Simulation summary

Valence-band holes in orthorhombic Cd2 O4 Si1 [Fddd] was studied in r2SCAN + SOC, where its maximum S²σ/τ at room temperature equals 20 ×10¹⁰ W/(m K² s), its maximum S²σ/τ at 600 K equals 33 ×10¹⁰ W/(m K² s) and its maximum S²σ/τ at 900 K equals 37 ×10¹⁰ W/(m K² s).
Conduction-band electrons in monoclinic Ga1 Nb1 O5 Sr1 [C2/c] was studied in r2SCAN + SOC, where its maximum S²σ/τ at room temperature equals 12 ×10¹⁰ W/(m K² s), its maximum S²σ/τ at 600 K equals 36 ×10¹⁰ W/(m K² s) and its maximum S²σ/τ at 900 K equals 54 ×10¹⁰ W/(m K² s).